According to r²SCAN+rVV10, HfO2:Y (Pca2₁, 6.25% cation-site substitution, 1.56% of O sites vacant for charge balance) (on a (111) polar-phase template at +1% epitaxial strain, in its own energetically favored orientation, one Hf30Y2O63 quasirandom configuration) has a Q_Bader(Y), mean of 2.24 e, a Q_Bader(Hf), mean of 2.73 e and a Q_Bader(O), mean of -1.37 e.